{"compound": "CuTaCOF6", "space_group": "P213", "system": "element: O", "method": "the Bethe-Salpeter equation for an X-ray absorption spectrum (on r2SCAN's bands)", "BSE absorption cross-section at the first O K-edge peak [Mb]": 7.23}
{"compound": "oxygen difluoride (OF2)", "space_group": "Aea2", "method": "the Bethe-Salpeter equation for an X-ray absorption spectrum (on r2SCAN's bands)", "BSE absorption cross-section at the first O K-edge peak [Mb]": 10.45}